Computed values

rhombohedral CdGa4P4S (11-23) in R3m, #160 / r²SCAN (remark: may be polar) / surface energy: 0.98 J/m2
TiZn16Ge15As8P24 in P1, (110) surface / r²SCAN / surface energy: 0.87 J/m2